r2SCAN+rVV10 gives single Nb adatom on a free-standing pristine 1H-MoS₂ monolayer (relaxed adsorption geometry) a Bader effective charge of Nb, positive for electron loss of 1.12 e, a Hirshfeld spin moment of Nb of 2.61 μB, a net spin moment of 5 μB, a closest Nb–S distance of 2.37 angstrom and a closest Nb–Mo distance of 2.94 angstrom.
ωB97M-V//r2SCAN+rVV10 gives SF₄ on fluorinated monoclinic HfO₂(1̄11) with 18.3 F/nm² (coverage 0.76 per nm², reacted: split into SF3 (unbound) and F (on Hf), 1 S-F bond opened) (remark: not checked against measurements; the surface is metastable, as it has a lower form; other products may be lower) a ΔE_ads, reactive, from the gas phase (exothermic < 0) of -1.08 eV.
PBE0-D3(BJ)/SMD//B3LYP-D4 predicts that the aqueous reaction in which H₃PO₄ breaks the Ge-Ge bond of the Ge model cluster Ge(GeH₃)(OH)₂-GeH₃ (3 added explicit waters, c(etchant) = 1 mol/L, along the associative path) (remark: this method missed its lab check; ωB97M-V's barriers for Ge and SiGe are far above those from measured etch rates) has a Gibbs free energy barrier at 25 °C (largest rise from the reactants or any preceding minimum) of 133.8 kJ/mol and a log10 of the pseudo-first-order Eyring rate constant per bond in s⁻¹ at 25 °C and 1 mol/L etchant of -10.7.
PBE0-D3(BJ) predicts that the gas-phase reaction P(OtBu)3 → P(OH)(OtBu)2 + Me2C=CH2 has an absolute value of the TS imaginary frequency of 1272 cm-1, a RTS(C-H) for bond breaking of 1.236 angstrom, a RTS(O-C) for bond breaking of 2.293 angstrom and a length of the incipient O-H bond at the first-order saddle point of 1.461 angstrom.
r2SCAN+rVV10 gives single Ru atom on a pristine 2D GaS sheet, one monolayer thick and freestanding (remark: not checked against measurements; the highest hop lies on one face, not in the crossing) a barrier to cross the sheet from its most stable binding site of 3.44 eV.
LDA gives tetragonal (P42/nmc) ZrO2 with Y on 12.5% of the cation sites and Ta on 12.5% of the cation sites (stress-free, one quasi-random Zr24Y4Ta4O64 cell) (remark: not checked against measurements) a pseudocubic short-axis length of 5.057 angstrom, an intermediate pseudocubic lattice parameter of 5.073 angstrom and a longest pseudocubic axis of 5.113 angstrom.
ωB97X-D3(BJ) predicts that gaseous GeCl2(NEt2)⁺ (singlet, cation of: dichloro(diethylamido)germanium) (remark: the ion is at best metastable) has a zero-point energy of 3.919 eV.
HSE06-D3(BJ) predicts that the band of the antisymmetric N-H stretch of hydrogen-bonded NH2 bonded to Si (6 modes per cell) on β-Si₃N₄(101̄0) functionalized with NH₂ at 4.5/nm² and NH at 4.5/nm² (slab model with a cell area of 1.3 nm²) has a ⟨d⟩ of the stretching bonds of 1.013 angstrom.
rev-vdW-DF2 on r2SCAN+rVV10 geometries gives one Cr atom on free-standing monolayer 1H-MoS2 with two neighbouring S vacancies in the upper face (remark: not checked against measurements; assumes that the spin changes freely) an Eb(top→bottom) through the sheet, referenced to the landing site of 2.46 eV and an Ea for penetration of the sheet from below, from the landing site of 1.52 eV.
PBEsol predicts that V segregant at the coincidence interface between Cu(111) and β-Si₃N₄(0001) (areal solute density 1/0.50 nm⁻², commensurate 9:1 surface cells, θ = 0°, ε(Si₃N₄) = -0.3%, -0.3%) (remark: not checked against measurements; an idealized interface, with no sites tried inside the Si3N4) has a minimum segregation energy over all sites, relative to a substitutional site in bulk Cu (negative if bound) of -0.68 eV.
RPBE//rev-vdW-DF2 gives the elementary step CH₃NCH₂* → CH₃NCH* + H* at the Si/Ti-terminated (0001) surface of Ti₅Si₃ (remark: its magnetic state may differ from rev-vdW-DF2's; the program warned about an electronic state) an ETS − EIS, with the adsorbed reactant as initial state of 0.47 eV and a transition-state level on the energy profile, with the gas-phase reactant as zero of -1.13 eV.
r2SCAN+rVV10 predicts that wz-AlN:Zn,Si with 4.17% Zn and 4.17% Si as percentages of all cation sites (relaxed lattice parameters and positions (zero stress), one Al₄₄Zn₂Si₂N₄₈ SQS, no configurational averaging) has an effective coordination of N atoms of 3.9 and a d_mean(N), bond length of 1.884 angstrom.